DFT (PBEsol) run on TiTaNbN3 (Pmm2), -2% uniaxial strain along [001] finished: length of lattice vector a = 2.932 angstrom, unit-cell edge length b = 8.429 angstrom, lattice constant c = 4.943 angstrom, density = 9.890 g/cc, average distance from each atom to its closest neighbor = 2.166 angstrom, smallest first-neighbour distance of tantalum = 2.159 angstrom
HSE06 hybrid DFT run on Sn3MgO4, sheet, +0.75% biaxial strain in its plane finished: theoretical direct band gap = 3.571 eV
DFT (PBE) run on Bi₂AlGa (P4̄m2), in the unit cell of GaAlSb₂ (remark: doubtful) finished: second-order elastic constant C44 = 22.28 GPa, Poisson's ratio (Voigt–Reuss–Hill average) = 0.365, vL (polycrystal) = 3.388 km/s, aggregate shear-wave velocity VS = 1.562 km/s, Debye temperature from elastic wave velocities = 168.3 K
PET-OMAD-S (machine-learned potential) run on Si5Ge2Sn3 (R3m) finished: Voigt–Reuss–Hill shear modulus = 21.40 GPa, VRH-averaged elastic modulus E = 57.65 GPa, second-order elastic constant C11 = 94.48 GPa, second-order elastic constant C12 = 43.79 GPa, second-order elastic constant C13 = 43.26 GPa, second-order elastic constant C33 = 117.1 GPa
GFN1-xTB (tight binding) run on GaAlAs₂ (Cm) finished: mean atomic volume = 23 A^3/atom
RPBE run on NiRhMnGe (F4̄3m) finished: net magnetic moment μ = 1.1 μ_B/atom
Stillinger-Weber (force field) run on ZnCd₄Se₂Te₃ (Imm2) (remark: without LO-TO splitting) finished: highest-frequency Γ mode without LO–TO splitting = 265 cm-1
DFT (PBE) run on Co₂GeSi (P2₁) finished: mean atomic volume = 12 A^3/atom